First-principles data

M-phase (P21/c) Hf0.5Zr0.5O2 (-111) film with 2 layers of metal ions and vacuum on both sides, layered order with Hf and Zr each on every other plane, no surface passivation | r²SCAN on r²SCAN+rVV10 geometries (remark: not checked against measurements) | E_surf (mean of both faces) 1.17 J m-2 | energy measured from that of the bulk P21/c monoclinic structure 799.8 meV per cation | abs. face-to-face vacuum-level offset 0.05 eV
unsupported (111) nanosheet comprising 4 cationic layers of orthorhombic Pca21-HfO2, polarization along the c axis, (1×2) surface cell, 1 O²⁻ added to the positive side and 1 removed from the negative side per 90 Å² | LDA on r²SCAN+rVV10 geometries (remark: not checked against measurements) | E_surf (mean of both faces) 1.58 J m-2 | energy measured from that of the bulk P21/c monoclinic structure 604.0 meV per cation | polymorph energy of the bulk from which the slab was cut, measured from the monoclinic (P21/c) bulk 48.6 meV per cation | reaction energy ΔEr for placing charges on the bare slab's two surfaces (per pair, exothermic if negative) -0.534 eV | vacuum level of the positively polarized surface relative to the negatively polarized surface 0.32 eV
M-phase (P21/c) ZrO2 (011) film with 8 layers of metal ions and vacuum on both sides, before adsorption | PBEsol on r²SCAN+rVV10 geometries (remark: not checked against measurements) | E_surf (mean of both faces) 1.49 J m-2 | energy measured from that of the bulk P21/c monoclinic structure 441.0 meV per cation | abs. face-to-face vacuum-level offset 0.00 eV
self-supporting (001)-cut sheet of tetragonal anatase (I41/amd) TiO2 made up of 8 layers of cations, before adsorption | HSE06 on r²SCAN+rVV10 geometries (remark: not checked against measurements) | E_surf (mean of both faces) 1.09 J m-2 | abs. face-to-face vacuum-level offset 0.00 eV